First-principles data

HSE06 gives YGe2TaO8 (I-4m2, No. 119) a calculated width of the largest electronic gap close to E_F of 5.309 eV and a calculated energy gap between occupied and unoccupied states of 5.309 eV.

PBEsol gives BaSrSnO4 (barium strontium tin oxide) (Cmcm, No. 63) a formation energy per atom of -2.49 eV atom⁻¹.

r2SCAN+rVV10+SOC gives V3Rh2Pt intermetallic (P4/mmm, No. 123) a formation energy per atom of -0.47 eV atom⁻¹.

HSE06 gives Ta5Mn4Fe intermetallic (P4/mmm, No. 123) a D(E) averaged from about 0.2 eV below to about 0.2 eV above E_F of 0.297 states/eV per atom, a spin polarization near the Fermi level of 47.83 % and a max. atomic spin moment m_s of 1.784 Bohr magnetons.